crystal & space group & system & functional & remark & BSE absorption cross-section at the first F K-edge peak [Mb] \\
\hline
calcium hexafluoroplatinate(IV) & No. 148 & - & the Bethe-Salpeter equation for an X-ray absorption spectrum (on r2SCAN's bands) & - & 1.96 \\
AgVOF₄ & No. 14 & - & the Bethe-Salpeter equation for an X-ray absorption spectrum (on r2SCAN's bands) & at one of F's 4 sites & 0.64 \\
CaMgF4 & C2/c & element: F, site: F2 & the Bethe-Salpeter equation for an X-ray absorption spectrum (on r2SCAN's bands) & - & 1.35 \\
cubic perovskite rubidium magnesium trifluoride & No. 221 & - & the Bethe-Salpeter equation for an X-ray absorption spectrum (on r2SCAN's bands) & - & 2.01 \\
NaHgF₃ & No. 62 & - & the Bethe-Salpeter equation for an X-ray absorption spectrum (on r2SCAN's bands) & at one of F's 2 sites & 1.17 \\
NaZn(SO₄)F & No. 15 & - & the Bethe-Salpeter equation for an X-ray absorption spectrum (on r2SCAN's bands) & - & 1.37 \\
GaF3 & R-3c & - & the Bethe-Salpeter equation for an X-ray absorption spectrum (on r2SCAN's bands) & - & 1.46 \\
TlSbF6 & R-3m & - & the Bethe-Salpeter equation for an X-ray absorption spectrum (on r2SCAN's bands) & - & 1.76 \\
rhombohedral neodymium oxide fluoride & - & - & the Bethe-Salpeter equation for an X-ray absorption spectrum (on r2SCAN's bands) & - & 1.22 \\
Li₂B₃O₄F₃ & No. 19 & - & the Bethe-Salpeter equation for an X-ray absorption spectrum (on r2SCAN's bands) & - & 2.14 \\
Pr₂CF₂ & No. 164 & - & the Bethe-Salpeter equation for an X-ray absorption spectrum (on r2SCAN's bands) & - & 0.77 \\
CaIn₂F₈ & No. 14 & element: F & the Bethe-Salpeter equation for an X-ray absorption spectrum (on r2SCAN's bands) & at one of F's 4 sites & 1.26 \\
Rb₂OsO₂F₄ & No. 139 & - & the Bethe-Salpeter equation for an X-ray absorption spectrum (on r2SCAN's bands) & - & 1.64 \\
Rb₃YF₆ & No. 225 & - & the Bethe-Salpeter equation for an X-ray absorption spectrum (on r2SCAN's bands) & - & 2.24 \\
mercury(I) fluoride & No. 139 & - & the Bethe-Salpeter equation for an X-ray absorption spectrum (on r2SCAN's bands) & - & 1.06 \\
arsenic(V) fluoride & No. 194 & - & the Bethe-Salpeter equation for an X-ray absorption spectrum (on r2SCAN's bands) & at one of F's 2 sites & 2.58 \\